Simulation summary

Within harmonic transition-state theory on optB88-vdW//rev-vdW-DF2, the reaction of adsorbed NH₂ with adsorbed oxygen to form adsorbed NH and adsorbed OH on Si/Ti-terminated C54-TiSi₂(131), with cell axes ordered a < b < c (remark: the same calculation in rev-vdW-DF2 missed its lab check on barriers; a much lower path may exist) is found to have a base-10 logarithm of the per-site forward rate constant in s⁻¹ at 200 °C and unit coverages of -0.8, a base-10 logarithm of the per-site forward rate constant in s⁻¹ at 300 °C and unit coverages of 1.6, a base-10 logarithm of the per-site forward rate constant in s⁻¹ at 400 °C and unit coverages of 3.4 and a log10 of the reverse rate coefficient in s⁻¹ per surface site at 300 °C, for unit coverages of the reacting species of 1.8.
Within harmonic transition-state theory on rev-vdW-DF2, the splitting of surface-bound SiHN(C(CH₃)(NCH₃))(CH₃) into surface-bound SiN(C(CH₃)(NCH₃))(CH₃) and one hydrogen adatom on the CoSi₂(110) face terminated by both cobalt and silicon (remark: this method missed its lab check on barriers) is found to have a base-10 logarithm of the forward reaction rate constant in s⁻¹ at 200 °C of 5.4, a base-10 logarithm of the forward reaction rate constant in s⁻¹ at 300 °C of 6.8, a base-10 logarithm of the forward reaction rate constant in s⁻¹ at 400 °C of 7.7 and a log10 of the reverse rate coefficient in s⁻¹ per surface site at 300 °C, for unit coverages of the reacting species of 2.0.
the surface reaction CH₂C(C)CH₂* → CH₂C(C)CH* + H* over η2-CuAl(001) (Al/Cu termination, b < c < a setting) was studied in harmonic transition-state theory on r²SCAN+rVV10//rev-vdW-DF2 (remark: the same calculation in rev-vdW-DF2 missed its lab check on barriers), where its base-10 logarithm of the forward reaction rate constant in s⁻¹ at 200 °C equals -7.4, its base-10 logarithm of the forward reaction rate constant in s⁻¹ at 300 °C equals -3.8, its base-10 logarithm of the forward reaction rate constant in s⁻¹ at 400 °C equals -1.2 and its log10 of the reverse rate coefficient in s⁻¹ per surface site at 300 °C, for unit coverages of the reacting species equals 6.9.
the bond-breaking step H₂O* → OH* + hydrogen adatom on ruthenium (0001) with a preadsorbed CH₃ density of 6.9 nm⁻² (1.02 nm² cell) was studied in harmonic transition-state theory on optB88-vdW//rev-vdW-DF2 (remark: the same calculation in rev-vdW-DF2 missed its lab check on clean surfaces' barriers), where its base-10 logarithm of the forward reaction rate constant in s⁻¹ at 200 °C equals 8.2, its base-10 logarithm of the forward reaction rate constant in s⁻¹ at 300 °C equals 8.9, its base-10 logarithm of the forward reaction rate constant in s⁻¹ at 400 °C equals 9.5 and its log10 of the reverse rate coefficient in s⁻¹ per surface site at 300 °C, for unit coverages of the reacting species equals 6.5.
the elementary step cyclo[C(CH₃)CH(SiI₂)CHCHCH]* → MeCp* + SiI₂* on ScSi(010) with mixed Sc/Si termination (cell axes ordered c < a < b) was studied in harmonic transition-state theory on optB88-vdW//rev-vdW-DF2 (remark: the same calculation in rev-vdW-DF2 missed its lab check on barriers; a reactant or product has no intact minimum), where its base-10 logarithm of the forward reaction rate constant in s⁻¹ at 200 °C equals 8.6, its base-10 logarithm of the forward reaction rate constant in s⁻¹ at 300 °C equals 9.4 and its base-10 logarithm of the forward reaction rate constant in s⁻¹ at 400 °C equals 9.9.
the decomposition of surface-bound RhF₆ to surface-bound RhF₅ and F on Rh(111) with 9.9 coadsorbed Si atoms per nm² (1.01 nm² cell) was studied in harmonic transition-state theory on RPBE//rev-vdW-DF2 (remark: an adsorbed state may be short-lived; it may split as it lands; may be too fast, as any rise to the separated fragments isn't counted; further bonds break past the saddle), where its base-10 logarithm of the forward reaction rate constant in s⁻¹ at 200 °C equals 12.9, its base-10 logarithm of the forward reaction rate constant in s⁻¹ at 300 °C equals 12.9 and its base-10 logarithm of the forward reaction rate constant in s⁻¹ at 400 °C equals 12.9.
surface decomposition of CHCHN* to C₂H₂* + N* on the Al termination of NiAl(100) was studied in harmonic transition-state theory on RPBE//rev-vdW-DF2 (remark: a much lower path may exist), where its base-10 logarithm of the forward reaction rate constant in s⁻¹ at 200 °C equals -6.4, its base-10 logarithm of the forward reaction rate constant in s⁻¹ at 300 °C equals -3.0, its base-10 logarithm of the forward reaction rate constant in s⁻¹ at 400 °C equals -0.6 and its log10 of the reverse rate coefficient in s⁻¹ per surface site at 300 °C, for unit coverages of the reacting species equals -5.1.
Within harmonic transition-state theory on optB88-vdW//rev-vdW-DF2, the reaction cyclo[CCHCHCHCH]* → cyclo[CCCHCHCH]* + H* on Si-terminated PtSi(011) (axes b < a < c) precovered with 12.7 Pt per nm² (1.58 nm² cell) (remark: the same calculation in rev-vdW-DF2 missed its lab check on clean surfaces' barriers; the surface itself rearranges; the layer rearranges into a lower form than its reference; an adsorbed state may be short-lived; the layer has a lower arrangement that the search missed; counts from the reactant's rearranged layer; the top may be too high, as its layer is in a higher form than the reactant's; the layer is metastable) is found to have a base-10 logarithm of the forward reaction rate constant in s⁻¹ at 200 °C of 3.4, a base-10 logarithm of the forward reaction rate constant in s⁻¹ at 300 °C of 5.2 and a base-10 logarithm of the forward reaction rate constant in s⁻¹ at 400 °C of 6.4.
Within harmonic transition-state theory on r²SCAN+rVV10//rev-vdW-DF2, the reaction N2H4* + I* → NH2NH* + HI* on Hf/N-terminated HfN(100) (remark: the same calculation in rev-vdW-DF2 missed its lab check on barriers; freeing the products takes more than this barrier; a lower minimum lies just before the saddle; probably too high; no saddle, and the path may rise further; a reactant or product has no intact minimum) is found to have a base-10 logarithm of the per-site forward rate constant in s⁻¹ at 200 °C and unit coverages of -3.4, a base-10 logarithm of the per-site forward rate constant in s⁻¹ at 300 °C and unit coverages of -0.3 and a base-10 logarithm of the per-site forward rate constant in s⁻¹ at 400 °C and unit coverages of 1.9.
Within harmonic transition-state theory on RPBE//rev-vdW-DF2, the reaction Si3H8* → SiH3SiHSiH3* + H* on Ru/Si-terminated CsCl-type RuSi(110) precovered with 14.4 Si per nm² (0.97 nm² cell) (remark: the surface itself rearranges; the reactant is unbound in this method, so this means little) is found to have a base-10 logarithm of the forward reaction rate constant in s⁻¹ at 200 °C of 5.8, a base-10 logarithm of the forward reaction rate constant in s⁻¹ at 300 °C of 6.9 and a base-10 logarithm of the forward reaction rate constant in s⁻¹ at 400 °C of 7.7.
SiH₃N(CH₃)₂* → SiH₂N(CH₃)₂* + H* over Si-terminated NiSi₂(111) in the presence of 1.7 PF₃ per nm² (1.15 nm² cell) was studied in harmonic transition-state theory on optB88-vdW//rev-vdW-DF2 (remark: the same calculation in rev-vdW-DF2 missed its lab check on clean surfaces' barriers; an adsorbed state may be short-lived; the barrier may be too high, as the path starts above the reactants' lowest state; the saddle has no imaginary mode on a rigid slab; may be too fast, as any rise to the separated fragments isn't counted), where its base-10 logarithm of the forward reaction rate constant in s⁻¹ at 200 °C equals 5.6, its base-10 logarithm of the forward reaction rate constant in s⁻¹ at 300 °C equals 6.7 and its base-10 logarithm of the forward reaction rate constant in s⁻¹ at 400 °C equals 7.5.
Within harmonic transition-state theory on rev-vdW-DF2, the elementary step Cu(CH₃CH(CH₂)CH₃)* → Cu* + CH₃CH(CH₂)CH₃* on θ-CuAl₂(101) with Al/Cu termination (remark: this method missed its lab check on barriers; a bond is so stretched that an adsorbate may be little more than its pieces; the surface itself rearranges; only an estimate, as no saddle converged) is found to have a base-10 logarithm of the forward reaction rate constant in s⁻¹ at 200 °C of 12.3, a base-10 logarithm of the forward reaction rate constant in s⁻¹ at 300 °C of 12.3 and a base-10 logarithm of the forward reaction rate constant in s⁻¹ at 400 °C of 12.3.
CH₂CN* → CHCN* + H* on the Ni/Si-terminated NiSi(010) surface (lattice parameters b < a < c) was studied in harmonic transition-state theory on RPBE//rev-vdW-DF2, where its base-10 logarithm of the forward reaction rate constant in s⁻¹ at 200 °C equals 3.3, its base-10 logarithm of the forward reaction rate constant in s⁻¹ at 300 °C equals 5.2, its base-10 logarithm of the forward reaction rate constant in s⁻¹ at 400 °C equals 6.5 and its log10 of the reverse rate coefficient in s⁻¹ per surface site at 300 °C, for unit coverages of the reacting species equals 6.5.
Within harmonic transition-state theory on rev-vdW-DF2, the reaction MoO2Cl2* → MoOCl2* + O* on Si-terminated Mo3Si(110) precovered with 8.9 Si per nm² (1.35 nm² cell) (remark: this method missed its lab check on clean surfaces' barriers; an adsorbed state may be short-lived; may be too fast, as any rise to the separated fragments isn't counted) is found to have a base-10 logarithm of the forward reaction rate constant in s⁻¹ at 200 °C of 8.0, a base-10 logarithm of the forward reaction rate constant in s⁻¹ at 300 °C of 8.8 and a base-10 logarithm of the forward reaction rate constant in s⁻¹ at 400 °C of 9.4.
Within harmonic transition-state theory on rev-vdW-DF2, *CCHCHCC → *CHCC + *CHC on the Si-terminated (110) facet of Mo₅Si₃ (remark: this method missed its lab check on barriers) is found to have a base-10 logarithm of the forward reaction rate constant in s⁻¹ at 200 °C of -5.6, a base-10 logarithm of the forward reaction rate constant in s⁻¹ at 300 °C of -2.3, a base-10 logarithm of the forward reaction rate constant in s⁻¹ at 400 °C of 0.0 and a log10 of the reverse rate coefficient in s⁻¹ per surface site at 300 °C, for unit coverages of the reacting species of 2.2.
the bond-breaking step Ir(CH₂CHCH₂)₃* → Ir(CH₂CHCH₂)₂(CH₂CCH₂)* + hydrogen adatom on iridium (211) with a preadsorbed CO density of 7.7 nm⁻² (1.82 nm² cell) was studied in harmonic transition-state theory on rev-vdW-DF2 (remark: this method missed its lab check on clean surfaces' barriers; may be too fast, as any rise to the separated fragments isn't counted), where its base-10 logarithm of the forward reaction rate constant in s⁻¹ at 200 °C equals 4.8, its base-10 logarithm of the forward reaction rate constant in s⁻¹ at 300 °C equals 6.3 and its base-10 logarithm of the forward reaction rate constant in s⁻¹ at 400 °C equals 7.3.
Within harmonic transition-state theory on optB88-vdW//rev-vdW-DF2, the reaction SiH2I2* → SiH2I* + I* on Si-terminated NbSi2(10-12) precovered with 6.5 Br per nm² (1.53 nm² cell) (remark: the same calculation in rev-vdW-DF2 missed its lab check on clean surfaces' barriers; the surface itself rearranges; the layer rearranges into a higher form than its reference, and a lower one may exist; the barrier may be too low, as DFT didn't follow the whole path) is found to have a base-10 logarithm of the forward reaction rate constant in s⁻¹ at 200 °C of -5.7, a base-10 logarithm of the forward reaction rate constant in s⁻¹ at 300 °C of -2.6, a base-10 logarithm of the forward reaction rate constant in s⁻¹ at 400 °C of -0.5, a log10 of the reverse rate coefficient in s⁻¹ per surface site at 300 °C, for unit coverages of the reacting species of 0.6 and a log10 of the reactive sticking coefficient at 300 °C, neglecting site blocking by the layer of -14.7.
the splitting of surface-bound N(CH₃)₂ into surface-bound CH₃NCH₂ and H on the Co/Si-terminated (100) face of CoSi already carrying 12.8 adsorbed silicon atoms per square nanometer (1.17 nm² cell) was studied in harmonic transition-state theory on r²SCAN+rVV10//rev-vdW-DF2 (remark: the same calculation in rev-vdW-DF2 missed its lab check on clean surfaces' barriers; the barrier may be too high, as the path starts above the reactants' lowest state; the surface itself rearranges; the slab's lower magnetic state isn't used), where its base-10 logarithm of the forward reaction rate constant in s⁻¹ at 200 °C equals -4.0, its base-10 logarithm of the forward reaction rate constant in s⁻¹ at 300 °C equals -0.9 and its base-10 logarithm of the forward reaction rate constant in s⁻¹ at 400 °C equals 1.2.
SiHOC(CH₃)(CHC(CH₃)(O))(ads) → SiOC(CH₃)(CHC(CH₃)(O))(ads) + H(ads) on Pt(111) was studied in harmonic transition-state theory on r²SCAN+rVV10//rev-vdW-DF2 (remark: the same calculation in rev-vdW-DF2 missed its lab check on barriers), where its base-10 logarithm of the forward reaction rate constant in s⁻¹ at 200 °C equals 9.7, its base-10 logarithm of the forward reaction rate constant in s⁻¹ at 300 °C equals 10.3, its base-10 logarithm of the forward reaction rate constant in s⁻¹ at 400 °C equals 10.7 and its log10 of the reverse rate coefficient in s⁻¹ per surface site at 300 °C, for unit coverages of the reacting species equals 8.6.
the formation of AlCl₂* and Cl* from AlCl₃* on the Al/Rh-terminated RhAl(110) slab with F preadsorbed at an areal density of 11.9 nm⁻² (1.01 nm² cell) was studied in harmonic transition-state theory on RPBE//rev-vdW-DF2 (remark: the surface itself rearranges; the layer rearranges into a lower form than its reference; an adsorbed state may be short-lived; it may split as it lands; counts from the reactant's rearranged layer; may include a further rebuilding of the surface; may be too fast, as any rise to the separated fragments isn't counted; the reactant is unbound in this method, so this means little), where its base-10 logarithm of the forward reaction rate constant in s⁻¹ at 200 °C equals 12.0, its base-10 logarithm of the forward reaction rate constant in s⁻¹ at 300 °C equals 12.1 and its base-10 logarithm of the forward reaction rate constant in s⁻¹ at 400 °C equals 12.2.
Within harmonic transition-state theory on r²SCAN+rVV10//rev-vdW-DF2, the bond-breaking step HCOOH* → HCOO* + hydrogen adatom on molybdenum (321) with a preadsorbed C₆H₆ density of 1.2 nm⁻² (1.67 nm² cell) (remark: the same calculation in rev-vdW-DF2 missed its lab check on clean surfaces' barriers) is found to have a base-10 logarithm of the forward reaction rate constant in s⁻¹ at 200 °C of 8.6, a base-10 logarithm of the forward reaction rate constant in s⁻¹ at 300 °C of 9.2, a base-10 logarithm of the forward reaction rate constant in s⁻¹ at 400 °C of 9.7 and a log10 of the reverse rate coefficient in s⁻¹ per surface site at 300 °C, for unit coverages of the reacting species of -4.7.
Within harmonic transition-state theory on r²SCAN+rVV10//rev-vdW-DF2, SiOCH(CH₃)₂* → CH₃CH(CH₃)O* + Si* on Ti₅Si₃(0001) (Si/Ti-terminated) (remark: the same calculation in rev-vdW-DF2 missed its lab check on barriers; run without spin, with rev-vdW-DF2's change with spin added; the program warned about an electronic state) is found to have a base-10 logarithm of the forward reaction rate constant in s⁻¹ at 200 °C of 8.5, a base-10 logarithm of the forward reaction rate constant in s⁻¹ at 300 °C of 9.3, a base-10 logarithm of the forward reaction rate constant in s⁻¹ at 400 °C of 9.8 and a log10 of the reverse rate coefficient in s⁻¹ per surface site at 300 °C, for unit coverages of the reacting species of -2.9.
Within harmonic transition-state theory on RPBE//rev-vdW-DF2, Cl loss from SiCl₄* to form SiCl₃* and Cl* on the Si-terminated (112) facet of tetragonal-phase WSi₂ already carrying 14.5 Si adatoms per nm² (1.24 nm² cell) (remark: an adsorbed state may be short-lived; the search may have missed a lower arrangement of the layer; the saddle is mainly another motion than the bond's breaking; the reactant is unbound in this method, so this means little) is found to have a base-10 logarithm of the forward reaction rate constant in s⁻¹ at 200 °C of 5.3, a base-10 logarithm of the forward reaction rate constant in s⁻¹ at 300 °C of 6.5 and a base-10 logarithm of the forward reaction rate constant in s⁻¹ at 400 °C of 7.4.
surface decomposition of Ni(C₂H₅)Cl* to Ni(C₂H₄)Cl* + H* on the Al termination of Ni₂Al₃(101̄1) was studied in harmonic transition-state theory on r²SCAN+rVV10//rev-vdW-DF2 (remark: the same calculation in rev-vdW-DF2 missed its lab check on barriers; the barrier may be too low, as DFT didn't follow the whole path), where its base-10 logarithm of the forward reaction rate constant in s⁻¹ at 200 °C equals 10.6, its base-10 logarithm of the forward reaction rate constant in s⁻¹ at 300 °C equals 11.0 and its base-10 logarithm of the forward reaction rate constant in s⁻¹ at 400 °C equals 11.2.
Within harmonic transition-state theory on RPBE//rev-vdW-DF2, the reaction AlH3(N(CH3)3)* → AlH2(N(CH3)3)* + H* on Al-terminated γ-TiAl(110) precovered with 7.3 Br per nm² (1.37 nm² cell) (remark: the surface itself rearranges; the layer rearranges into a lower form than its reference; an adsorbed state may be short-lived; it may split as it lands; the layer has a lower arrangement that the search missed; counts from the reactant's rearranged layer; the top may be too high, as its layer is in a higher form than the reactant's; may include a further rebuilding of the surface; may be too fast, as any rise to the separated fragments isn't counted) is found to have a base-10 logarithm of the forward reaction rate constant in s⁻¹ at 200 °C of 10.0, a base-10 logarithm of the forward reaction rate constant in s⁻¹ at 300 °C of 10.6 and a base-10 logarithm of the forward reaction rate constant in s⁻¹ at 400 °C of 10.9.
the surface reaction CH₃CH₂I_ads → CH₃CHI_ads + H_ads on single-crystal Co(0001) was studied in harmonic transition-state theory on optB88-vdW//rev-vdW-DF2 (remark: the same calculation in rev-vdW-DF2 missed its lab check on barriers; the path may rise further; only an estimate, as no saddle converged; a reactant or product has no intact minimum; further bonds break past the saddle), where its base-10 logarithm of the forward reaction rate constant in s⁻¹ at 200 °C equals 11.9, its base-10 logarithm of the forward reaction rate constant in s⁻¹ at 300 °C equals 11.9, its base-10 logarithm of the forward reaction rate constant in s⁻¹ at 400 °C equals 11.9 and its log10 of the reaction probability per gas-surface collision at 300 °C equals 0.0.
the reaction Si3H8* → SiH3SiH2* + SiH3* on Si-terminated MnP-type RhSi(011) (axes b < a < c) precovered with 10.1 F per nm² (1.58 nm² cell) was studied in harmonic transition-state theory on r²SCAN+rVV10//rev-vdW-DF2 (remark: the same calculation in rev-vdW-DF2 missed its lab check on clean surfaces' barriers; the surface itself rearranges; the layer rearranges into a lower form than its reference; the layer has a lower arrangement that the search missed; counts from the reactant's rearranged layer; the top may be too high, as its layer is in a higher form than the reactant's; may include a further rebuilding of the surface; only an estimate, as no saddle converged), where its base-10 logarithm of the forward reaction rate constant in s⁻¹ at 200 °C equals -1.9, its base-10 logarithm of the forward reaction rate constant in s⁻¹ at 300 °C equals 0.8 and its base-10 logarithm of the forward reaction rate constant in s⁻¹ at 400 °C equals 2.8.
the reaction Si2H6* → SiH3SiH2* + H* on Si-terminated TaSi2(10-12) precovered with 11.8 Si per nm² (1.53 nm² cell) was studied in harmonic transition-state theory on rev-vdW-DF2 (remark: this method missed its lab check on clean surfaces' barriers), where its base-10 logarithm of the forward reaction rate constant in s⁻¹ at 200 °C equals 5.7, its base-10 logarithm of the forward reaction rate constant in s⁻¹ at 300 °C equals 6.8, its base-10 logarithm of the forward reaction rate constant in s⁻¹ at 400 °C equals 7.6, its log10 of the reverse rate coefficient in s⁻¹ per surface site at 300 °C, for unit coverages of the reacting species equals -3.0 and its log10 of the reaction probability per gas-surface collision at 300 °C equals -4.7.
Within harmonic transition-state theory on optB88-vdW//rev-vdW-DF2, Al(N(CH₃)₂)(EtCp)* → Al(N(CH₃)₂)* + (EtCp)* at the Al/Co-terminated CoAl(110) surface (remark: the same calculation in rev-vdW-DF2 missed its lab check on barriers; an adsorbate's ring lies on the surface, and has nearly left its metal; the program warned about an electronic state) is found to have a base-10 logarithm of the forward reaction rate constant in s⁻¹ at 200 °C of 10.8, a base-10 logarithm of the forward reaction rate constant in s⁻¹ at 300 °C of 11.4 and a base-10 logarithm of the forward reaction rate constant in s⁻¹ at 400 °C of 11.8.
CH₂C(ads) → CHC(ads) + H(ads) on RuAl(110) with mixed Al/Ru termination was studied in harmonic transition-state theory on optB88-vdW//rev-vdW-DF2 (remark: the same calculation in rev-vdW-DF2 missed its lab check on barriers), where its base-10 logarithm of the forward reaction rate constant in s⁻¹ at 200 °C equals 6.2, its base-10 logarithm of the forward reaction rate constant in s⁻¹ at 300 °C equals 7.4, its base-10 logarithm of the forward reaction rate constant in s⁻¹ at 400 °C equals 8.4 and its log10 of the reverse rate coefficient in s⁻¹ per surface site at 300 °C, for unit coverages of the reacting species equals 6.6.
the surface reaction AlBrCl₂* → AlCl₂* + Br* on aluminum-terminated D023-ZrAl₃(110) was studied in harmonic transition-state theory on r²SCAN+rVV10//rev-vdW-DF2 (remark: the same calculation in rev-vdW-DF2 missed its lab check on barriers), where its base-10 logarithm of the forward reaction rate constant in s⁻¹ at 200 °C equals 11.8, its base-10 logarithm of the forward reaction rate constant in s⁻¹ at 300 °C equals 12.0, its base-10 logarithm of the forward reaction rate constant in s⁻¹ at 400 °C equals 12.1, its log10 of the reverse rate coefficient in s⁻¹ per surface site at 300 °C, for unit coverages of the reacting species equals 11.0 and its log10 of the reaction probability per gas-surface collision at 300 °C equals 0.0.
Within harmonic transition-state theory on optB88-vdW//rev-vdW-DF2, the reaction Ni(CH2CHCH2)(Cp)* → Ni(cyclo[CCHCHCHCH])(CH2CHCH2)* + H* on Ni-terminated δ-Ni2Si(100) (axes b < a < c) (remark: the same calculation in rev-vdW-DF2 missed its lab check on barriers; an adsorbate's ring lies on the surface, and has nearly left its metal; close to its periodic image, so may depend on the cell's size; the barrier may be too low, as DFT didn't follow the whole path) is found to have a base-10 logarithm of the forward reaction rate constant in s⁻¹ at 200 °C of -1.3, a base-10 logarithm of the forward reaction rate constant in s⁻¹ at 300 °C of 1.3, a base-10 logarithm of the forward reaction rate constant in s⁻¹ at 400 °C of 3.1 and a log10 of the reverse rate coefficient in s⁻¹ per surface site at 300 °C, for unit coverages of the reacting species of 1.4.